formula  functional  remark  result
homogeneous gas reaction TiI4 + H → TiI3 + HI (abstraction by H)  ωB97X-D3(BJ)  -  Ti-I distance (reacting bond in the first reactant) 2.49 Å; Ti-I Mayer bond order (reacting bond in the first reactant) 1.33; Hirshfeld charge on the Ti in the first reactant 0.17 e
metathesis reaction TiI4 + BCl3 → TiClI3 + BCl2I in the gas phase  ωB97X-D3(BJ)  -  Ti-I distance (reacting bond in the first reactant) 2.49 Å; Ti-I Mayer bond order (reacting bond in the first reactant) 1.33; Hirshfeld charge on the Ti in the first reactant 0.17 e; B-Cl distance (reacting bond in the second reactant) 1.74 Å; B-Cl Mayer bond order (reacting bond in the second reactant) 1.33; Hirshfeld charge on the B in the second reactant 0.16 e
metathesis reaction TiI4 + Al(CH3)3 → Ti(CH3)I3 + Al(CH3)2I in the gas phase  ωB97X-D3(BJ)  -  Ti-I distance (reacting bond in the first reactant) 2.49 Å; Ti-I Mayer bond order (reacting bond in the first reactant) 1.33; Hirshfeld charge on the Ti in the first reactant 0.17 e; Al-C distance (reacting bond in the second reactant) 1.96 Å; Al-C Mayer bond order (reacting bond in the second reactant) 1.05; Hirshfeld charge on the Al in the second reactant 0.59 e
insertion TiI4(g) + SiCl2(g) → Ti(SiCl2I)I3(g)  ωB97X-D3(BJ)  a species has a lower, rearranged form  Ti-I distance (broken bond, in the product) 4.02 Å; Ti-I Mayer bond order (broken bond, in the product) 0.07; Ti-Si distance (new bond in the product) 2.49 Å; Ti-Si Mayer bond order (new bond in the product) 0.89; Si-I distance (new bond in the product) 2.41 Å; Si-I Mayer bond order (new bond in the product) 1.18